GGA-PBEsol gives Co$_{2}$N (11$\bar{2}$0) (P$\bar{3}$1m) (6.9 Å film) (remark: doubtful) a mean density of states in a window of roughly ±0.2 eV centred on E$_{F}$ of 1.202 states/eV per atom, a spin polarization near E$_{F}$ of -25.88 % and a max. atomic spin moment m$_{s}$ of 0.943 Bohr magnetons.